Calculated properties

hexagonal NbIrCo (space group P6₃/mmc, no. 194), uniaxially strained by +3.6% along [11-20] by r²SCAN -> a-axis length 4.228 Å, c 5.312 Å, mass per unit volume 13.57 g/cm³, average nearest-neighbor distance ⟨dNN⟩ 2.504 Å, shortest Co nearest-neighbour distance 2.427 Å, maximum first-shell Co–neighbour separation r_max 2.844 Å
tetragonal BSb (space group P4₂/mnm, no. 136) by HISS (remark: without LO-TO splitting) -> maximum zone-center phonon frequency (no LO-TO splitting) 710 cm-1
tetragonal WIr₂Cu (space group I4/mmm, no. 139) by BEEF-vdW -> formation enthalpy -0.2 eV/atom
tetragonal ScZrTi₂As₂ (space group I4mm, no. 107), same cell size and shape as ScZrTi₂Sb₂ by LAK -> density of states N(E) averaged over approximately EF ± 0.2 eV 0.771 states/eV per atom
trigonal PbBe₇S₅Se₃ (space group P3m1, no. 156) by HSE -> calculated bandgap energy 0.3 eV
tetragonal KAg₂SbSe₄ (space group I-42m, no. 121), +1% equibiaxial strain in (100) by HSE -> calculated lowest direct bandgap 1.847 eV, E(ε) − E(0) 0.373 meV/atom, mean in-plane stress (negative in compression) 0.222 GPa
tetragonal Al₂CS (space group I-42d, no. 122) by DD-r2SCANH -> calculated bandgap energy 3.0 eV
trigonal ScZrSnN (space group P-3m1, no. 164) by GGA-PBEsol (remark: without LO-TO splitting) -> maximum zone-center phonon frequency (no LO-TO splitting) 528 cm-1
tetragonal LiCu₂AsS₄ (space group I-42m, no. 121) by HSE -> calculated lowest direct bandgap 2.021 eV, hole conductivity effective mass (directional harmonic mean) 0.553 m0, isotropic shear modulus μ (Hill approximation) 26.24 GPa, Young's modulus (Voigt–Reuss–Hill average) 68.26 GPa, elastic stiffness c11 78.06 GPa, elastic stiffness c12 42.12 GPa
Sn2PdTeS4Se (space group P1) by HLE17 (remark: doubtful) -> me* 0.90 m0
PbCd4Se5 (space group I-4) by PET-OMAD-S (machine-learned potential) -> elastic stiffness c11 54.16 GPa, elastic stiffness c12 43.49 GPa, elastic stiffness c13 43.86 GPa, elastic stiffness c33 56.11 GPa, elastic stiffness c44 0.23 GPa
Ru4Al3Ge (space group Pmmm) by PET-OMat-S (machine-learned potential) -> V/N 14 Å³/atom
monoclinic TaNb₃P₂N₂ (space group Cm, no. 8) by r²SCAN -> Γ-point frequency of the computational cell's topmost phonon branch 496.7 cm-1, TaNb₃P₄–TaNb₃N₄ mixing energy (Cm endmembers as reference) 258.6 meV/atom
tetragonal Mg₂LaPt₂ (space group I4/mmm, no. 139) by HSE03 -> calculated bandgap energy 0.0 eV
monoclinic Zn₃BiClI₂ (space group Pm, no. 6) by r²SCAN -> me* 0.12 m0
hexagonal YZn₃N₃ (space group P6₃/mmc, no. 194) by SOGGA11 -> calculated lowest direct bandgap 0.749 eV
tetragonal SmLa₂O₄Br (space group P4/mmm, no. 123) by r²SCAN -> density of states N(E) averaged over approximately EF ± 0.2 eV 0.614 states/eV per atom, spin polarization around the Fermi energy 100 %, maximum local spin moment 5.001 μ_B
tetragonal Li₂CdSiSe₄ (space group I-4, no. 82) by r2SCAN+D3(BJ) -> formation enthalpy -1.0 eV/atom
orthorhombic Ga₂SiO₅ (space group Cmcm, no. 63) by MACE-MPA-0 (machine-learned potential) -> formation enthalpy -2.3 eV/atom
trigonal Nb₂Mo₂CN₃ (space group P3m1, no. 156) by GGA-PBEsol -> formation enthalpy -0.8 eV/atom
LaPtGe2As (space group I4mm) by AM05 -> density of states N(E) averaged over approximately EF ± 0.2 eV 0.329 states/eV per atom
orthorhombic Li₉BiSb₂ (space group Immm, no. 71) by PET-OMAD-S (machine-learned potential) -> V/N 17 Å³/atom
tetragonal Ni₄Al (space group I4/m, no. 87) by LDA -> V/N 10 Å³/atom
tetragonal Cs₂MgTiTe₄ (space group I-42m, no. 121) by GGA-PBEsol -> V/N 37 Å³/atom
orthorhombic K₂Pd₃Se₄ (space group Fmmm, no. 69) by r²SCAN -> minimum optical phonon frequency ω_min at the Γ point (imaginary modes negative) 64.14 cm-1
tetragonal Al₂AsSb (space group P-4m2, no. 115) by WC -> calculated bandgap energy 0.7 eV
monoclinic B₂Al₂PAs₃ (space group Cm, no. 8) by N12-SX -> calculated lowest direct bandgap 1.440 eV
tetragonal Pb₂FeO₂F₂ (space group I4/mmm, no. 139) by r²SCAN -> mass per unit volume 8.263 g/cm³, average nearest-neighbor distance ⟨dNN⟩ 2.313 Å, a-axis length 4.024 Å, c 13.41 Å, Pb-site bond length averaged over the 8 nearest neighbours 2.621 Å
orthorhombic MnCo (space group Pmma, no. 51) by optB86b-vdW (remark: without LO-TO splitting) -> maximum zone-center phonon frequency (no LO-TO splitting) 316 cm-1
GaAl2Sb3 (space group P31m) by LDA (remark: doubtful: it includes the strain energy of another functional's geometry) -> formation enthalpy -0.1 eV/atom
tetragonal YNi₂GeAs (space group I4mm, no. 107), same cell size and shape as YNi₂GeP by vdW-DF3-opt1 -> density of states N(E) averaged over approximately EF ± 0.2 eV 0.428 states/eV per atom
monoclinic KC₂N₂Br (space group C2/m, no. 12) by WC -> V/N 25 Å³/atom